DFT results

Calculations on grain-boundary diffusion of Pt along the (112̄1)[11̄00] symmetric tilt boundary of hcp Ru with GGA-PBEsol (remark: the same calculation in r2SCAN missed its lab check) yield an energy of substitutional Pt above the most favourable Pt configuration there of 0.00 eV and a substitutional platinum–ruthenium vacancy pair energy relative to the most stable platinum state there of 1.91 eV.